Calculated properties

Within rev-vdW-DF2//r²SCAN+rVV10, the reaction SiHCl3(g) → SiHCl2* + Cl* (dissociative adsorption; SiHCl2 goes to the Sn atom and Cl to the Si atom) at the two atoms of one dimer (bare Si and bare Sn) on 2×1-reconstructed Si(001), otherwise H-terminated (2.36 nm² slab cell) (remark: not checked against measurements) is found to have a ΔE_ads before reaction (negative if bound) of -0.40 eV and an E_rxn (product vs. separated reactants) of -1.64 eV. An O atom (neighbours Zn at 1.91 Å (which has 3 O), Zn at 1.93 Å (4 O), Zn at 2.07 Å (4 O), In at 2.24 Å (5 O); 2.67 Å from the defect) at an O vacancy (charge +1; the missing O was bonded to 2 In, 1 Ga and 1 Zn; nearest metals Ga at 1.9 Å, Zn at 2.0 Å, In at 2.2 Å, In at 2.3 Å and In at 3.7 Å) in non-crystalline InGaZnO4 formed by cooling at 270 kelvin per picosecond was studied in r2SCAN meta-GGA (remark: not checked against measurements; a learned potential made the glass; it may ionize in a larger cell; this form is never the stable one in HSE06), where its A_iso(¹⁷O) equals -62.6 MHz, its smallest-magnitude principal value of the ¹⁷O hyperfine tensor equals -57.7 MHz, its principal ¹⁷O hyperfine coupling constant of intermediate magnitude equals -58.1 MHz and its principal ¹⁷O hyperfine coupling constant of largest magnitude equals -72.1 MHz. Within r2SCAN meta-GGA, Sn replacing In near the interface of an amorphous HfO2 layer on amorphous In2O3 (within non-crystalline In2O3, 3.0 Å from interface no. 1) (remark: one site in one model; one charge is only metastable; the glass itself may hold the carrier; includes a wider rearrangement of the stack; the same calculation in HSE06 missed its lab check) is found to have a defect level (+2/+1) above E_V of a-In2O3 of -0.16 eV. Within optB86b-vdW on r²SCAN geometries, vacancy-mediated migration of Na in NiAl (No. 221) (substituting for Ni, as a complex with a vacant Ni site) (remark: the same calculation in r2SCAN missed its lab check; an upper bound) is found to have an E_a for diffusion at constant c_v of 2.46 eV. The H-O pair (H_i–O_i) in monoclinic HfO2 (No. 14) (net charge -1 e) was studied in r2SCAN meta-GGA (remark: such values missed their lab check), where its initial-state O 1s BE shift vs. pristine bulk (one atom, 0.5 Å from defect center) equals 0.18 eV, its mean initial-state O 1s binding energy shift of 2 atoms at 2.2 Å from the defect centre, relative to the pristine crystal equals -0.33 eV, its initial-state O 1s BE shift vs. pristine bulk (one atom, 2.3 Å from defect center) equals -0.67 eV, its initial-state O 1s BE shift vs. pristine bulk (one atom, 2.4 Å from defect center) equals -0.12 eV, its initial-state O 1s BE shift vs. pristine bulk (one atom, 2.6 Å from defect center) equals -0.40 eV and its initial-state O 1s BE shift vs. pristine bulk (one atom, 2.7 Å from defect center) equals -0.47 eV. the surface reaction CH3OH(ads) → CH3O(ads) + H(ads) on Ru(0001) precovered with 1.9 ethylcyclopentadienyl groups per nm² (simulation cell of 1.59 nm² in the surface plane) was studied in optB88-vdW//rev-vdW-DF2 (remark: the same calculation in rev-vdW-DF2 missed its lab check on clean surfaces' barriers; any barrier to entering the layer is left out), where its transition-state energy relative to the gas-phase reactant equals 0.01 eV. Within r²SCAN+rVV10//rev-vdW-DF2, atomic Si adsorbed on Si-terminated CoSi2(111) precovered with 16.1 Si per nm² (simulation cell of 1.49 nm² in the surface plane) (remark: the same calculation in rev-vdW-DF2 missed its lab check on clean surfaces; the clean surface's cell may differ in width) is found to have an adsorption energy relative to that on the clean surface (positive = destabilized) of 0.51 eV. Within rev-vdW-DF2, Al(CH3CH(CH2)CH3)(hfac) adsorbed on Al-terminated θ-CuAl2(001) (hfac: hexafluoroacetylacetonate) is found to have a largest O-C bond length inside the adsorbate of 1.47 Å and a largest C-F bond length inside the adsorbate of 1.36 Å.